{"formula": "BaPdGa3", "sg": "I4mm", "xc": "r²SCAN", "mean density of states in a window of roughly ±0.2 eV centred on E_F [states/eV per atom]": 0.438, "unscreened plasma energy averaged over polarisation directions [eV]": 5.266, "bare in-plane plasma frequency ω_p,ab [eV]": 5.676, "bare c-axis plasma frequency ω_p,c [eV]": 4.332, "directionally averaged resistivity–mean free path product [10⁻¹⁶ Ω m²]": 13.51, "basal-plane resistivity scaling figure of merit (ρ_0λ) [10⁻¹⁶ Ω m²]": 11.35}
{"formula": "Sc3AlO", "sg": "Pm-3m", "xc": "PBEsol", "mean density of states in a window of roughly ±0.2 eV centred on E_F [states/eV per atom]": 0.636, "G_H [GPa]": 71.09, "Young's modulus (Voigt–Reuss–Hill average) [GPa]": 175.6, "elastic stiffness constant C11 [GPa]": 202.4, "elastic stiffness constant C12 [GPa]": 64.55, "elastic stiffness constant C44 [GPa]": 72.56}
{"formula": "TaMo2Ga", "sg": "P4/mmm", "xc": "PBEsol", "mean density of states in a window of roughly ±0.2 eV centred on E_F [states/eV per atom]": 0.763, "⟨v_F⟩ [10⁵ m/s]": 3.487, "G_H [GPa]": 92.60, "Young's modulus (Voigt–Reuss–Hill average) [GPa]": 244.0, "elastic stiffness constant C11 [GPa]": 306.6, "elastic stiffness constant C12 [GPa]": 180.1}
{"formula": "Y2CuTe", "sg": "R3m", "xc": "r2SCAN+SOC", "mean density of states in a window of roughly ±0.2 eV centred on E_F [states/eV per atom]": 0.743, "⟨v_F⟩ [10⁵ m/s]": 2.939}
{"formula": "TaMoRuPt", "sg": "Ama2", "xc": "r2SCAN+SOC", "mean density of states in a window of roughly ±0.2 eV centred on E_F [states/eV per atom]": 0.861}
{"formula": "Cr2Co", "sg": "Fd-3m", "xc": "r²SCAN", "mean density of states in a window of roughly ±0.2 eV centred on E_F [states/eV per atom]": 0.934}
{"formula": "SrPt3Zn2", "sg": "P6/mmm", "xc": "PBEsol", "mean density of states in a window of roughly ±0.2 eV centred on E_F [states/eV per atom]": 0.349, "G_H [GPa]": 66.77, "Young's modulus (Voigt–Reuss–Hill average) [GPa]": 172.9, "elastic stiffness constant C11 [GPa]": 225.6, "elastic stiffness constant C12 [GPa]": 79.55, "elastic stiffness constant C13 [GPa]": 101.7}
{"formula": "Nb2AgC", "sg": "R-3m", "xc": "optB88-vdW", "mean density of states in a window of roughly ±0.2 eV centred on E_F [states/eV per atom]": 0.516, "⟨v_F⟩ [10⁵ m/s]": 4.310}
{"formula": "BaIrNiCu", "sg": "R3m", "case": "(0001) in-plane biaxial strain of -0.8%", "xc": "HISS", "mean density of states in a window of roughly ±0.2 eV centred on E_F [states/eV per atom]": 0.234, "E(ε) − E(0) [meV atom⁻¹]": 2.633, "half-trace of the in-plane stress tensor (compression negative) [GPa]": -2.503}
{"formula": "CaPdAl6", "sg": "P4/mmm", "case": "(001) in-plane biaxial strain of -1.6%", "xc": "PBEsol", "mean density of states in a window of roughly ±0.2 eV centred on E_F [states/eV per atom]": 0.302, "half-trace of the in-plane stress tensor (compression negative) [GPa]": -1.600}
{"formula": "Ta2NbAsN2", "sg": "Amm2", "xc": "HSE06", "mean density of states in a window of roughly ±0.2 eV centred on E_F [states/eV per atom]": 0.041, "G_H [GPa]": 184.3, "Young's modulus (Voigt–Reuss–Hill average) [GPa]": 453.7, "Poisson's ratio ν_H in the Hill approximation": 0.231, "v_L (polycrystal) [km/s]": 6.591, "polycrystalline shear wave velocity [km/s]": 3.900}
{"formula": "La2CuGaSb", "sg": "P4/mmm", "xc": "HISS", "mean density of states in a window of roughly ±0.2 eV centred on E_F [states/eV per atom]": 0.486}
{"formula": "CaAu2InS4", "sg": "I-42m", "xc": "BEEF-vdW", "mean density of states in a window of roughly ±0.2 eV centred on E_F [states/eV per atom]": 0.141}
{"formula": "Hf3TaN4", "sg": "P-6m2", "xc": "HSE12s", "mean density of states in a window of roughly ±0.2 eV centred on E_F [states/eV per atom]": 0.304}
{"formula": "HfNb3P4", "sg": "Pm-3m", "xc": "HSE06", "remark": "doubtful", "mean density of states in a window of roughly ±0.2 eV centred on E_F [states/eV per atom]": 0.519}
{"formula": "TiV2Ru", "sg": "F-43m", "xc": "rSCAN", "mean density of states in a window of roughly ±0.2 eV centred on E_F [states/eV per atom]": 1.136, "⟨v_F⟩ [10⁵ m/s]": 3.777}
{"formula": "ordered W0.75Mo0.25", "sg": "P4/nmm", "case": "with the lattice vectors of Ta3Mo", "xc": "r2SCAN+SOC", "remark": "doubtful", "mean density of states in a window of roughly ±0.2 eV centred on E_F [states/eV per atom]": 0.425}
{"formula": "Pt5Li", "sg": "P4/mmm", "xc": "r²SCAN", "mean density of states in a window of roughly ±0.2 eV centred on E_F [states/eV per atom]": 1.287}
{"formula": "MgLuCu2", "sg": "Fm-3m", "xc": "HSE06", "mean density of states in a window of roughly ±0.2 eV centred on E_F [states/eV per atom]": 0.591, "⟨v_F⟩ [10⁵ m/s]": 6.473, "G_H [GPa]": 23.18, "Young's modulus (Voigt–Reuss–Hill average) [GPa]": 62.72, "elastic stiffness constant C11 [GPa]": 99.72, "elastic stiffness constant C12 [GPa]": 56.62}
{"formula": "Mo3Mn", "sg": "Cmmm", "xc": "LDA", "mean density of states in a window of roughly ±0.2 eV centred on E_F [states/eV per atom]": 0.866, "⟨v_F⟩ [10⁵ m/s]": 4.261, "spin polarization around the Fermi energy [%]": 27.73, "maximum site-projected spin moment [μ_B]": 1.761}
{"formula": "BaMgZn2Al2", "sg": "P-3m1", "xc": "MS2", "mean density of states in a window of roughly ±0.2 eV centred on E_F [states/eV per atom]": 0.436}
{"formula": "YHfIr2Al", "sg": "I-4m2", "xc": "HSEsol", "mean density of states in a window of roughly ±0.2 eV centred on E_F [states/eV per atom]": 0.537}
{"formula": "Mo3Co", "sg": "Pm-3n", "xc": "r²SCAN", "mean density of states in a window of roughly ±0.2 eV centred on E_F [states/eV per atom]": 0.825, "spin polarization around the Fermi energy [%]": -26.35, "maximum site-projected spin moment [μ_B]": 1.690}
{"formula": "Sr2Zn2Al", "sg": "Immm", "xc": "HSE06", "mean density of states in a window of roughly ±0.2 eV centred on E_F [states/eV per atom]": 0.527, "G_H [GPa]": 16.97, "Young's modulus (Voigt–Reuss–Hill average) [GPa]": 42.69, "Poisson's ratio ν_H in the Hill approximation": 0.258, "v_L (polycrystal) [km/s]": 3.581, "polycrystalline shear wave velocity [km/s]": 2.045}